Calculated properties

GeSb2SeTe3, two-dimensional crystal, uniaxial strain of +3.6% in the sheet plane, transverse to the shortest primitive vector, no Poisson relaxation by PBEsol -> average nearest-neighbour interatomic distance 2.902 Å, thickness excluding van der Waals radii 10.66 Å, shortest bond length from Se to its first coordination sphere 2.641 Å, distance from selenium to the furthest atom in its first coordination sphere 2.725 Å
orthorhombic lanthanum titanium trioxide (Pnma, #62), -1.5% isotropic strain within the (001) plane by PBEsol -> strain-induced change in total energy 4.389 meV/atom, mean in-plane stress σ_∥ (positive = tensile) -3.792 GPa
TlYO3 (R32, #155) by SevenNet-0 (machine-learned potential) -> elastic tensor component C44 35.57 GPa, Poisson's ratio (Hill) 0.359, longitudinal acoustic velocity (polycrystalline average) 4.713 km s⁻¹, polycrystalline transverse sound velocity 2.212 km s⁻¹, Debye temperature from elastic wave velocities 300.3 K
24R-silicon carbide (R3m, #160), shear strain of +1.2% between the [0001] and [1-100] directions by PBE+D3(BJ) -> electron band mass 0.46 m_e; vs lab value: unstrained SiC (α, P63mc): electron mass = 0.6 m_e (averaged effective mass)
Na2Be3S4 (P-6m2), +1.2% biaxial strain in the (0001) plane by PBEsol (remark: doubtful) -> orientationally averaged effective hole mass (harmonic average) 0.751 m_e
Ni3FeGd2 (P63/mmc, #194) by PBE+U -> magnetic moment 1.95 Bohr magnetons per atom
chalcopyrite copper gallium diselenide (I-42d, #122), +1% uniaxial deformation along [001] by PBEsol+D3(BJ) -> strain-induced change in total energy 0.337 meV/atom, uniaxial stress (tension positive) 0.500 GPa
TiTaRu2 (P4/mmm) by AM05 -> D(E) averaged from about 0.2 eV below to about 0.2 eV above E_F 0.770 states/eV per atom, Fermi velocity averaged over the Fermi surface 3.318 10⁵ m/s
ZrHf (P-6m2, #187), pressure: 4.5 GPa by r2SCAN+SOC -> D(E) averaged from about 0.2 eV below to about 0.2 eV above E_F 0.739 states/eV per atom, Fermi velocity averaged over the Fermi surface 3.560 10⁵ m/s
antimony trisulfide (Pnma, #62) by r2SCAN+D3(BJ) -> calculated band gap 1.35 eV; vs lab value: band gap = 1.7 eV (0 K)
CsLiTa2O6 (Fm-3m) by PBEsol (remark: doubtful) -> orientationally averaged effective hole mass (harmonic average) 1.512 m_e
InGa2As2Sb (P3m1) by PBE+D3(BJ) (remark: without LO-TO splitting) -> highest-frequency Γ mode without LO–TO splitting 247 1/cm